According to HSE06, hexagonal SrNiO<sub>3</sub> [P6<sub>3</sub>/mmc] has a calculated E<sub>g</sub>^dir of 3.20 eV and a bandgap calculated with spin–orbit coupling (SOC) of 3.02 eV.
According to r2SCAN+rVV10, AuTa<sub>2</sub>F<sub>12</sub> [P-1] has a heat of formation of -2.98 eV per atom.
According to r2SCAN, Ta3VMn2 [P4/mmm] (remark: metallic, and in good metals electrons carry most of the heat) has a K/μ of 2.01, a P-wave velocity V<sub>P</sub> of 5.16 km s⁻¹, a transverse sound velocity of 2.82 km s⁻¹, a mean sound speed of 3.14 km s⁻¹, a Debye temperature of 382 K and a κ<sub>min</sub> of 1.0 W/(m·K).
According to r2SCAN, Ba<sub>3</sub>Pt<sub>2</sub>Sn<sub>4</sub> [C2/m] has an interband ε<sub>2</sub> at 0.5 eV of 25, an interband ε<sub>2</sub> at 0.75 eV of 22, an interband ε<sub>2</sub> at 1 eV of 15, an interband ε<sub>2</sub> at 1.25 eV of 16, an interband ε<sub>2</sub> at 1.5 eV of 18 and an interband ε<sub>2</sub> at 2 eV of 9.0.
At the r2SCAN level, FePdPtAu [P4mm] shows a per-atom electron population of the occupied Fe(3d) states of 6.4, an iron 3d band centre (filled states only, Fermi level at zero) of -3.92 eV, a per-atom electron population of the occupied Pd(4d) states of 9.4, a palladium 4d band centre (filled states only, Fermi level at zero) of -2.95 eV, a per-atom electron population of the occupied Pt(5d) states of 9.1 and a platinum 5d band centre (filled states only, Fermi level at zero) of -3.36 eV.
At the r2SCAN level, LiCu<sub>2</sub>PdCl<sub>6</sub> [P1] shows an effective mass of holes at 16° to the ab-plane normal of 5.4 m0, a m<sub>h</sub>* at 14° from [110] of 6.3 m0 and a m<sub>h</sub>* at 12° from [1−10] of 15 m0.
According to r2SCAN+rVV10, monoclinic TlGaS2 [C2/c] has a C<sub>46</sub> of 0.2 GPa.
According to HSE06, C14H14ClN3O [P-1] has a calculated E<sub>g</sub>^dir of 4.48 eV and a bandgap calculated with spin–orbit coupling (SOC) of 4.48 eV.
According to r2SCAN, La<sub>2</sub>Mg<sub>6</sub>Ga<sub>3</sub> [P-62m] has a calculated energy gap of 0.00 eV.
According to r2SCAN shifted to the HSE06 gap, CsPbNpO<sub>6</sub> [Imma] has a calculated onset–gap separation (E<sub>onset</sub> − E<sub>gap</sub>) of 0.63 eV, a lowest photon energy with direct absorption coefficient α<sub>dir</sub> ≥ 10 μm⁻¹ of 3.18 eV, an α at 589 nm (direct transitions only) of 0.00 per μm and a η<sub>max</sub> of an ideal 0.5 μm thick solar cell (direct transitions only) of 5.5 %.
At the r2SCAN level, LaRuIn<sub>2</sub> [Cmcm] shows a shear modulus G of 24.5 GPa, a Young's modulus of 66.3 GPa, a Poisson's ratio σ of 0.35, a density of 8.39 g/cc, a bulk modulus (K) of 75.6 GPa and an A^U of 7.8.
At the r2SCAN level, CaCu [Cmcm] shows a calcium 3d density of states at the Fermi energy per eV per calcium atom of 0.49 and a copper 3d density of states at the Fermi energy per eV per copper atom of 0.060.
According to r2SCAN, Sc5Pt2Au2 [Cmce] has a g(E<sub>F</sub>) of 0.79 per eV per atom.
According to r2SCAN, Gd(HF)(BF<sub>4</sub>)<sub>2</sub>F [P2<sub>1</sub>/m] has a K/μ of 2.13, a P-wave velocity V<sub>P</sub> of 4.58 km s⁻¹, a transverse sound velocity of 2.46 km s⁻¹, a mean sound speed of 2.75 km s⁻¹, a Debye temperature of 362 K and a κ<sub>min</sub> of 1.0 W/(m·K).
At the r2SCAN+rVV10 level, C24H40CoN2Si2 [P-1] shows a volume of 8.9 Å³/atom.
At the r2SCAN level, YAu2In [P63/mmc] shows a g(E<sub>F</sub>) of 0.46 per eV per atom.
According to HSE06, BaGa<sub>2</sub>B<sub>2</sub>O<sub>7</sub> [Cmcm] has a calculated energy gap of 6.04 eV.
According to r2SCAN, CoNiGa<sub>2</sub> [Cmcm] has a real relative permittivity (n² − k²) at 633 nm of 0.76 and an imaginary permittivity ε″ at 633 nm of 11.
At the HSE06 level, RbTl(CO<sub>3</sub>)<sub>2</sub> [C2/c] shows a calculated E<sub>g</sub>^dir of 3.72 eV, a bandgap calculated with spin–orbit coupling (SOC) of 3.32 eV and a calculated spin-orbit-corrected direct band-gap energy of 3.74 eV.
According to r2SCAN, Ba<sub>2</sub>Co<sub>4</sub>Si<sub>5</sub> [Cmcm] has an E above hull of 79 meV atom⁻¹, a cohesive energy E<sub>c</sub> of 4.60 eV per atom and a density of 5.91 g/cc.
According to r2SCAN, HfMnRuPt [F-43m] has a per-atom electron population of the occupied Hf(5d) states of 3.0, a hafnium 5d band centre (filled states only, Fermi level at zero) of -3.52 eV, a per-atom electron population of the occupied Mn(3d) states of 5.4, a manganese 3d band centre (filled states only, Fermi level at zero) of -3.30 eV, a per-atom electron population of the occupied Ru(4d) states of 7.6 and a ruthenium 4d band centre (filled states only, Fermi level at zero) of -2.50 eV.
According to r2SCAN+rVV10, TlMgIn<sub>2</sub>Br<sub>5</sub> [Cmc2<sub>1</sub>] has a per-atom electron population of the occupied Tl(6s) states of 1.9, an occupied Tl 6s band centre relative to the VBM of -4.38 eV, a per-atom electron population of the occupied Tl(6p) states of 0.9, a per-atom electron population of the occupied In(5s) states of 1.8, an occupied In 5s band centre relative to the VBM of -2.52 eV and a per-atom electron population of the occupied In(5p) states of 1.0.
At the r2SCAN level, CaAg<sub>2</sub>Ga [Pnma] shows a Ga-site V<sub>zz</sub> of 4.87 ×10²¹ V/m², an electric field gradient asymmetry η at the gallium nucleus of 0.03, an absolute value of eQV_zz/h at the gallium nucleus of 20.1 MHz and a max. NQR freq. (Ga) of 10.1 MHz.
At the r2SCAN+rVV10 level, Ba<sub>3</sub>Te<sub>2</sub>S [P-3m1] shows a calculated spin-orbit-corrected direct band-gap energy of 2.03 eV.
According to r2SCAN, Nb<sub>2</sub>SeSBr<sub>2</sub> [Imm2] has a Se-site V<sub>zz</sub> of -1.68 ×10²¹ V/m², an electric field gradient asymmetry η at the selenium nucleus of 0.98, a S-site V<sub>zz</sub> of -2.66 ×10²¹ V/m², an electric field gradient asymmetry η at the sulfur nucleus of 0.01, an absolute value of eQV_zz/h at the sulfur nucleus of 4.46 MHz and a max. NQR freq. (S) of 2.23 MHz.
At the r2SCAN level, CuGa<sub>2</sub>S<sub>4</sub> [P-42m] shows a d<sub>NN</sub>(Ga–S) of 2.28 Å and a d<sub>NN</sub>(Cu–S) of 2.29 Å.
At the r2SCAN+U level, SnVO2 [C2/m] shows a ħω_p of 6.25 eV, a √⟨v_F²⟩ of 14.0 ×10⁵ m/s, a product of resistivity and mean free path of 17.8 ×10⁻¹⁶ Ω m², a maximum plasma energy ħω_p of 7.66 eV and a ρ<sub>0λ</sub> along the best axis of 11.9 ×10⁻¹⁶ Ω m².
At the r2SCAN+rVV10 level, Al(SeH)Se [Pm] shows a m<sub>h</sub>* at 8° from [10−1] of 0.68 m0, a m<sub>h</sub>* at 9° from [101] of 0.99 m0 and a hole eff. mass (b direction) of 2.7 m0.
At the r2SCAN level, C15 CaNi<sub>2</sub> shows a total magnetic moment per atom of 0.13 μB per atom.
At the r2SCAN+U level, MnHf(SO<sub>4</sub>)<sub>3</sub> [R3c] shows a per-atom electron population of the occupied O(2p) states of 4.9 and an occupied O 2p band centre relative to the VBM of -4.00 eV.
According to r2SCAN, Fe<sub>3</sub>Ni<sub>2</sub> [Immm] has a per-atom electron population of the occupied Fe(3d) states of 6.7, an iron 3d band centre (filled states only, Fermi level at zero) of -3.08 eV, a per-atom electron population of the occupied Ni(3d) states of 8.8 and a nickel 3d band centre (filled states only, Fermi level at zero) of -2.55 eV.
At the r2SCAN shifted to the HSE06 gap level, NaGeSbO<sub>5</sub> [C2/c] shows a lowest photon energy with direct absorption coefficient α<sub>dir</sub> ≥ 1 μm⁻¹ of 4.71 eV, a calculated onset–gap separation (E<sub>onset</sub> − E<sub>gap</sub>) of 0.57 eV, a lowest photon energy with direct absorption coefficient α<sub>dir</sub> ≥ 10 μm⁻¹ of 5.33 eV, an α at 589 nm (direct transitions only) of 0.00 per μm and a η<sub>max</sub> of an ideal 0.5 μm thick solar cell (direct transitions only) of 0.0 %.